Simulation summary

| formula | symmetry | case | method | remark | calculated VBM–CBM gap [eV] | lab value |
|---|---|---|---|---|---|---|
| TaMo8 intermetallic | I4/mmm | (110) facet, 6.7 Å film | HISS | - | 0.0 | - |
| CoNi intermetallic | P-3m1 | (10-11) facet, 4.1 Å film | PBEsol+DMFT | - | 0.0 | - |
| RuPt2Au intermetallic | R-3m | - | r²SCAN | - | 0.0 | - |
| Mg8Ag2In intermetallic | Imm2 | (010) facet, 21.3 Å film | LDA | - | 0.0 | - |
| thallium cadmium indium bromide (TlCdInBr6) | P312 | (11-20) facet, 10.5 Å film | HISS | - | 4.4 | - |
| Sc3Rh2 intermetallic | P-3m1 | (0001) facet, 11.0 Å film | r²SCAN | - | 0.0 | - |
| V5Mo2 intermetallic | C2/m | (100) facet, 9.0 Å film | HSE06 | - | 0.0 | - |
| barium strontium yttrium oxide (BaSrY2O5) | Cm | - | HSE06 | - | 4.7 | - |
| Ta5Mo4Pt intermetallic | P4/mmm | - | r²SCAN | - | 0.0 | - |
| NiSi2 | Fm-3m | (311) surface, 9.8 Å film | HSE06 | - | 0.0 | - |
| ordered In0.4Ga0.6As0.2Sb0.8 | Imm2 | - | LDA | - | 0.0 | - |
| hafnium indium gallium nitride (Hf6InGaN) | F-43m | - | HSE06 | - | 0.0 | - |
| tin carbide (SnC7) | P-43m | - | LDA | - | 1.5 | - |
| scandium cobalt silicide (Sc3Co2Si4) | C2/m | (010) facet, 7.8 Å film | HSE06 | - | 0.0 | - |
| Pd4AuIn intermetallic | C2/m | (010) facet, 5.9 Å film | r²SCAN | - | 0.0 | - |
| MgAg3In3 | - | (0001) film, about 11 Å thick (on the ordered crystal's own axes) | HSE06 | - | 0.0 | - |
| Ag5F3Br2 (100) surface | C2/m | 10.3 Å film | HSE06 | - | 1.5 | - |
| GaIn5P3Sb3 | Pmm2 | - | HSEsol | - | 0.2 | - |
| Hf2TaNi intermetallic | P4/mmm | (110) facet, 13.2 Å film | rev-vdW-DF2 | - | 0.0 | - |
| lanthanum tantalum nitride (La3Ta2N6) | I4/mmm | - | HISS | - | 0.0 | - |
| magnesium zirconium nitride (MgZrN2) | Pnma | (001) facet, 11.1 Å film | HISS | - | 2.9 | - |
| MnZn2N3 | Cmc21 | (100) surface, 14.1 Å film | HSE03 | not the ground state | 0.8 | - |
| Sc2O | I41/amd | (001) surface, 12.0 Å film | HSE12s | - | 0.0 | - |
| Pd4Cu3Sn2 | C2/m | (100) surface, 8.0 Å film | mTASK | - | 0.0 | - |
| palladium phosphide (Pd2P) | Fm-3m | (111) facet, 16.3 Å film | AM05 | - | 0.0 | - |
| HgZn2S3 | Fdd2 | (010) surface, 11.7 Å film | HSE06 | - | 2.5 | - |
| titanium platinum selenide (Ti2Pt3Se10) | C2/m | freestanding sheet, 1 layer | HSE06+D3(BJ) | - | 0.8 | - |
| barium monosulfide (BaS) | P63/mmc | - | rSCAN | - | 2.2 | BaS (rock salt, Fm-3m): band gap 3.8 eV |
| Fe3Co2Ni3 intermetallic | P4mm | - | HSE06 | - | 0.0 | - |
| Au3Ba6Sb2As | Immm | - | HSE06 | - | 0.9 | - |
| W2TaS4Se2 | Cm | freestanding sheet, 1 layer | HISS | - | 0.0 | - |
| TiAgAl2 intermetallic | I-4m2 | - | HSE06 | - | 0.0 | - |